First-principles data

Compound	Space group	Case	Method	Remark	Result
α-Al2O3	-	substitutional mercury impurity at the aluminum site, charge -1, atom: O with 3 Al at 1.80 to 1.91 Å, 1 Hg at 2.08 Å and 1 O at 2.32 Å, 2.1 Å from the defect	HSE06 ΔSCF on r²SCAN geometries	such values missed their lab check	O 1s core-level shift relative to the perfect crystal -0.77 eV
second transition state in the aqueous cleavage of the Ga-O bond of Ga(OH)2(H2O)-OGa(OH)2(H2O) (a cluster model of Ga2O3) by two HF	-	3 further explicit waters, etchant at 1 mol/L, its parts already together, a path on which the metal first binds the new group; at this point: Ga-F forms	B3LYP-D4/C-PCM	-	Ga–O_LG distance (LG: leaving group) 1.957 angstrom; magnitude of the imaginary vibrational frequency 114 cm^-1; Ga-F distance (forming bond) 2.716 angstrom; angle between the forming bond and the leaving-group bond 89 °
formation of the VCl2I⁺/Cl⁻ ion pair in electron collisions with free VCl3I molecules	-	-	r²SCAN-D4//ωB97X-D3(BJ)	not checked against measurements	Eth (thermochemical, 0 K) 8.48 eV
CF3C(O)CC(O)O* dissociation to CF2C(O)CC(O)O* + F* at the (111) surface of copper	-	-	r²SCAN+rVV10//rev-vdW-DF2	not checked against measurements	reaction energy for separately adsorbed reactants and products 0.55 eV
Si	Fd-3m	under uniaxial strain perpendicular to (100), in-plane lattice parameters fixed	GGA-PBEsol	-	true stress at 36% elongation 26.3 GPa
bare iridium (111) facet	-	etch step SF6(g) → 3 F (each on 1 Ir) + SF3 (near the surface, with no covalent bond to it), where the SF3 is held as a cation (SF6 breaking its S-F bond), 1.02 nm^2 surface supercell	r²SCAN+rVV10	not checked against measurements	initial-state adsorption energy E_ads (negative values indicate binding) -0.31 eV; product energy with respect to the separated reactants -1.42 eV
an isolated pair of neutral As and Ag atoms	-	lowest electronic state found, spin-unrestricted	scalar-relativistic r²SCAN	-	mean-square total spin ⟨S²⟩ at a distance of 1.4 Å 2.01; mean-square total spin ⟨S²⟩ at a distance of 1.5 Å 2.01; mean-square total spin ⟨S²⟩ at a distance of 1.6 Å 2.01; mean-square total spin ⟨S²⟩ at a distance of 1.8 Å 2.01; mean-square total spin ⟨S²⟩ at a distance of 2 Å 2.01; mean-square total spin ⟨S²⟩ at a distance of 2.2 Å 2.01
an O vacancy holding two H in amorphous In-Ga-Zn oxide (In:Ga:Zn = 4:2:3)	-	mean over sites	DD-PBE0 + transition-state theory with r²SCAN prefactors	a learned potential made the glass; not checked against measurements; in r2SCAN it would probably ionise first at some sites; a larger cell would probably lower r2SCAN's barrier at some sites	decimal logarithm of the per-second rate of the lowest-barrier step from two metal-bonded H to one metal-bonded H plus a hydroxyl group at 100 °C, charge 0 0.7; decimal logarithm of the per-second rate of the lowest-barrier step from two metal-bonded H to one metal-bonded H plus a hydroxyl group at 250 °C, charge 0 4.2; decimal logarithm of the per-second rate of the lowest-barrier step from two metal-bonded H to one metal-bonded H plus a hydroxyl group at 400 °C, charge 0 6.2
methylated amorphous SiO2 (a model of SiOCH), with 2.8 Si-CH3 and 1.4 OH per nm²	-	tricarbonyl(trimethylenemethane)ruthenium adsorbed on a full inhibitor layer of (dimethylamino)dimethyl(3,3,3-trifluoropropyl)silane (bound by SiMe2(C2H4CF3)(NMe2) + H* → SiC5H10F3* + C2H7N; 0.7 per nm²), 1.45 nm² cell, gas at 10 Pa	transition-state theory on rev-vdW-DF2//r²SCAN+rVV10	not checked against measurements; one patch of a glass that a learned potential made; the slab may have a lower form; with estimated vibrations	log10 of the equilibrium fractional coverage by the intact molecule at 250 °C, ignoring reactions -9.4
[Pb(C2H4NO2)(H2O)3]⁺(aq)	-	roughly square pyramidal, singlet, ligand bound by 1 amine N and 1 carboxyl O; ligand, in any protonation state: glycinate	B3LYP-D4/C-PCM with 12 explicit outer waters	-	average bond distance between Pb and the carboxyl O of the ligand 2.437 angstrom; mean coordination bond length ⟨Pb–N(amine)⟩ 2.516 angstrom; average Pb–OH₂ bond length 2.675 angstrom; number of solute–outer water hydrogen bonds with the solute as donor 5; number of H-bonds accepted from outer-shell waters 3
the reaction Ru(CH3CH)* → Ru* + CH3CH* on Ru(10-11)	-	-	optB88-vdW//rev-vdW-DF2	the same calculation in rev-vdW-DF2 missed its lab check; an earlier saddle may be higher	intrinsic activation energy of the surface step, from the adsorbed reactant 0.26 eV
gas-phase reaction between MoO2Cl2 and Si2H6 yielding the addition product MoO(SiH3O)(SiH3)Cl2	-	-	transition-state theory with Eckart tunneling on r²SCAN-D4//ωB97X-D3(BJ)	not checked against measurements; may be far slower at low pressure	decadic logarithm of the reaction rate constant in cm³ per molecule per second at 100 °C in the high-pressure limit -33.1; decadic logarithm of the reaction rate constant in cm³ per molecule per second at 200 °C in the high-pressure limit -29.2; decadic logarithm of the reaction rate constant in cm³ per molecule per second at 300 °C in the high-pressure limit -26.7; decadic logarithm of the reaction rate constant in cm³ per molecule per second at 400 °C in the high-pressure limit -24.9